First-principles data

1. Fe2IrPd (#123): r2SCAN absorptive part of the interband relative permittivity at 0.5 eV 26, absorptive part of the interband relative permittivity at 0.75 eV 33, absorptive part of the interband relative permittivity at 1 eV 42, absorptive part of the interband relative permittivity at 1.25 eV 52, absorptive part of the interband relative permittivity at 1.5 eV 45, absorptive part of the interband relative permittivity at 2 eV 37
2. Mg3Ir2In2 (R-3m): r2SCAN absorptive part of the interband relative permittivity at 0.5 eV 66, absorptive part of the interband relative permittivity at 0.75 eV 33, absorptive part of the interband relative permittivity at 1 eV 21, absorptive part of the interband relative permittivity at 1.25 eV 14, absorptive part of the interband relative permittivity at 1.5 eV 14, absorptive part of the interband relative permittivity at 2 eV 17